We ran HSE06 on r2SCAN geometries on SiGe (F-43m) with Bi on 3.12% of the Ge sites (7.3×10²⁰ cm⁻³) (ordered alloy, periodic array of neutral dopants, at the undoped r2SCAN lattice, no spin-orbit coupling) (remark: not checked against measurements) and found that its undoped-host L-valley offset EL − Ec is 0.427 eV and its change in L-valley energy upon doping, measured from the conduction band edge is 0.046 eV.
When the Si interstitial in hexagonal La2O3 (space group P-3m1) (in the lowest form on its migration path) is calculated with HSE06 (remark: a rival form or path lies close; not checked against measurements), the relaxation volume in charge state 0 is 32.7 Å3.